Computed values

YScTa₂O₈ (P1)
functional: PBE
electron band mass: 2.13 m_e

ordered Mo₀.₅W₀.₅Se₀.₅Te₁.₅ (Pmm2)
functional: LDA+SOC
electron band mass: 0.57 m_e

Sn4Se7S (R3m)
functional: GLLB-SC
electron band mass: 0.36 m_e

ordered Hf₀.₂₅Zr₀.₇₅Se₂ (P3̄m1)
functional: GLLB-SC
electron band mass: 0.49 m_e

LaY₅Al₂O₁₂ (Cm)
functional: PBEsol
electron band mass: 0.50 m_e

WS₂ (P6₃/mmc), two-dimensional crystal, thickness of 2 layers
functional: PBE
electron band mass: 0.60 m_e

LuSc₃Ga₂Al₂O₁₂ (R3)
functional: PBEsol
electron band mass: 0.49 m_e

SnHfO₃ (R3̄)
functional: rev-vdW-DF2
electron band mass: 0.98 m_e

ordered In₀.₅Ga₀.₅AlO₃ (Cm)
functional: r²SCAN+D4
electron band mass: 0.32 m_e

2H-MoTe2 (P63/mmc), sheet, 1 layer
functional: PBEsol
electron band mass: 0.58 m_e

Mg₃Al₂S₆ (Pnnm)
functional: PBE
electron band mass: 0.26 m_e

BiSb₅Te₉ (Cm)
functional: r²SCAN+D3(BJ)
remark: doubtful
electron band mass: 0.12 m_e